Calculated properties

At the r²SCAN level, Ti4GaC3 MAX phase shows a magnetic moment of 0.00 μ_B/atom.
At the r²SCAN+rVV10 level, Ta6CN2 in Pbcn shows a magnetic moment of 0.00 μ_B/atom.
At the r²SCAN level, Ta4NiAs in I422, tetragonal shows a magnetic moment of 0.00 μ_B/atom.
At the GGA-PBEsol level, Co3GaC in Pm-3m shows a magnetic moment of 0.00 μ_B/atom.
According to r²SCAN, SrGa6Al6O19 in P63/mmc, hexagonal has a magnetic moment of 0.00 μ_B/atom.
According to r²SCAN, Hf4Ir2In5 in P2/m has a magnetic moment of 0.00 μ_B/atom.
At the r²SCAN level, TaNiAl in Cmcm (remark: the magnetic order is undecided) shows a magnetic moment of 0.00 μ_B/atom.
According to r²SCAN, YMgPt in P-62m, hexagonal has a magnetic moment of 0.00 μ_B/atom.
According to r²SCAN, Pd3P in Pnma has a magnetic moment of 0.00 μ_B/atom.
At the r²SCAN level, Zr6Re6AlSi5 in P-6, hexagonal shows a magnetic moment of 0.00 μ_B/atom.
According to r²SCAN, Li4Zn3Si2O8(O2) in C2221, orthorhombic has a magnetic moment of 0.00 μ_B/atom.
According to r²SCAN, Mn4Fe8AlB4 in P-4m2 has a magnetic moment of 1.71 μ_B/atom.
According to r²SCAN, BeZnGa4SnGeP8 in Pmn21, orthorhombic has a magnetic moment of 0.00 μ_B/atom.
According to r²SCAN, B2 iron monoaluminide (ISPIN = 1) has a magnetic moment of 0.00 μ_B/atom.
According to GGA-PBEsol, Mg2Pd5P2 in P4/mmm, tetragonal has a magnetic moment of 0.00 μ_B/atom.
At the r²SCAN level, CdIn3GeN5 in C2221, orthorhombic shows a magnetic moment of 0.00 μ_B/atom.